Simulation summary

At the r2SCAN on r2SCAN+rVV10 geometries level, an N atom (in NH2; bonded to 2 H, and to 2 In of the surface) of the adsorbed product of the step OH* + NH3 → NH2* + H2O on hydroxylated bixbyite In2O3(111) surface with 3.4 bridging OH groups per nm² (adsorbed at a surface density of 0.56 × 10¹⁴ per cm²) (remark: the product may have lower forms) shows an atoms-in-molecules (AIM) charge on N in the ground state of -1.32 e, a net Bader charge of the core-ionized nitrogen atom, core-hole charge included of -1.25 e and a screening electrons gained by the adsorbate with the core hole (Bader count, which overstates charge transfer) of 0.37.
According to r2SCAN, Mg on Al's site next to N on O's site in alpha-Al2O3 (R-3c) (charge +2, atom: O with 1 N at 1.50 Å, 2 Al at 1.91 to 2.01 Å and 1 Mg at 2.07 Å, 1.5 Å from the defect) has a QTAIM atomic charge of O in the ground state of -1.08 e and a change in O Bader charge relative to the perfect crystal of 0.59 e.
At the ωB97M-V//r2SCAN+rVV10 level, SiMe2(NMe2)2 adsorbed on fluorinated bixbyite Y2O3(111), with 3.1 bridging F per nm² (coverage 0.52 per nm², intact) (remark: not checked against measurements) shows a binding energy to the surface (negative if bound) of -1.48 eV.
According to optB88-vdW//rev-vdW-DF2, CH3 on the methylcyclopentadienyl-modified Ir(211) slab (initial MeCp surface density 1.6 per nm²) (in-plane cell area 1.82 nm²) (remark: the same calculation in rev-vdW-DF2 missed its lab check on clean surfaces) has a ΔE_ads (negative for stable adsorption) of -2.50 eV.
At the HISS level, an O vacancy near the SiO2/polar-Al0.25Ga0.75N interfaces (4.4 Å into the amorphous SiO2 from interface 1, the metal face, (0001), of Al0.25Ga0.75N against SiO2, at a site bonded to 2 Si, Fermi level at the VBM of Al0.25Ga0.75N, against O2 molecules) (remark: one site in one model; includes a wider rearrangement of the stack; not converged with the cell's size; not checked against measurements) shows a formation energy of the defect with charge q = +2 of -1.03 eV and a formation energy of the defect with charge q = +1 of 1.92 eV.
According to PBEsol, an isolated Pd adatom on one pseudomorphic Pd layer grown on Cu(100) (remark: not checked against measurements; it may sink or react before it hops; the adatom is partly embedded, or the surface buckles under it; the added element's arrangement is assumed) has a lowest hopping diffusion barrier of 0.571 eV.
According to HSE06, N on Si's site with added H near the interface of nitrided SiO2 on Si(001) (distance from interface 1 into the Si: 2.6 Å) (remark: one site in one model; the passivant doesn't stay bonded at the defect) has a net magnetic moment (spin only) in charge state +2 of 0.00 μB.
At the PBEsol on rescaled r2SCAN geometries level, Cl at a vacancy trap on the C sublattice of Ta2C (P-3m1, #164) (Cl coordinated by 6 Ta, vacancy formation energy included, Cl referenced to Cl2 gas and removed C to elemental C) (remark: not checked against measurements) shows a heat of solution without zero-point correction of 3.88 eV and a zero-point-corrected dissolution energy (zero-point term from r²SCAN) of 3.93 eV.